| formula | system | functional | interatomic distance R(Ni-O) for the bond cleaved during the reaction [Å] | nickel-oxygen bond order from Mayer analysis for the bond that the reaction breaks | interatomic distance R(H-Si) for the bond cleaved during the reaction [Å] | hydrogen-silicon bond order from Mayer analysis for the bond that the reaction breaks | Ni-Si bond distance (bond that forms during the reaction) [Å] | Mayer bond order of the Ni–Si bond formed in the reaction |
|---|---|---|---|---|---|---|---|---|
| transition state of the gas-phase silylation Ni(dmap)2 + SiH2Cl2 → Ni(SiHCl2)(dmap) + Hdmap | triplet path, step 2 of 2; Hdmap: 1-dimethylamino-2-propanol, dmap: 1-dimethylamino-2-propoxide | ωB97X-D3(BJ) | 2.11 | 0.72 | 2.23 | 0.32 | 3.13 | 0.15 |